First-principles data

## La2Cu3ZnAl4 in P-4m2, neutral La vacancy, 30-atom cell
r²SCAN results
average outward displacement of the defect's nearest neighbors: -0.023 Å
maximum host-atom displacement: 0.282 Å

## HfMn4As2 in P42/mnm, (001) surface, 9.4 Å film
HSE results
mean density of states in a window of roughly ±0.2 eV centred on EF: 0.287 states/eV per atom
spin polarization near the Fermi level: -30.35 %
maximum site-projected spin moment: 3.813 Bohr magnetons

## Ba2Ca4AlPb in P-1
SOGGA11 results
remark: doubtful: it includes the strain energy of another functional's geometry
ΔEf: -0.33 eV atom⁻¹

## MnFe7Pd6Ni2 in C2
r²SCAN results
net magnetization: 1.82 μ_B/atom

## Ca2YAu3 in C2/m
r²SCAN results
mean density of states in a window of roughly ±0.4 eV centred on EF: 0.574 states/eV per atom

## Mg6MnGa2, (10-10) film, about 14 Å thick (on the ordered crystal's own axes), with Sn for the outermost Ga
HSE results
net magnetization: 0.48 μ_B/atom

## Hf5S8Se2 in C2/m, nanosheet, N = 2 layers
r2SCAN+rVV10 results
cleavage energy Ecl: 0.32 J/m2

## CoAgCu2 in R3m
PBEsol+DMFT results
largest paramagnetic-state d-shell local moment at long times: 1.355 Bohr magnetons
max. d-shell μ_inst: 1.780 Bohr magnetons
quasiparticle mass enhancement: 4.087

## IrAsTe in P21/c, (0 0 1) facet, 9.3 Å slab
LDA results
remark: doubtful: it includes the strain energy of another functional's geometry
E_surf: 1.12 J/m2

## La2ZnVO6 in R-3, (11-20) facet, 11.1 Å slab
GGA-PBEsol results
E_surf: 0.97 J/m2

## InGaSe2 in P3m1
vdW-DF-cx results
ΔEf: -0.54 eV atom⁻¹

## Ti2Ru5Al3 in P2/m
r²SCAN results
cell volume per atom: 13.7 A^3/atom

## H2P2ZrO6, sheet
r2SCAN+rVV10 results
IP: 6.91 eV

## Ca3Pd2Au in P4/mmm, (1 1 0) facet, 9.9 Å slab
GGA-PBEsol results
remark: doubtful
mean density of states in a window of roughly ±0.2 eV centred on EF: 0.323 states/eV per atom

## CdHg3ZnTe5 in Imm2, (1 0 0) facet, 4.5 Å slab
HLE16 results
electron affinity χ: 4.58 eV

## Mg2Co3CuO6 in Pm
PET-OMat-S (machine-learned potential) results
remark: not the ground state; doubtful: the cell and its end members may not have kept one structure
enthalpy of mixing ΔH_mix from the Pmmn end members MgCu2O3 and MgCo2O3: 24.62 meV per atom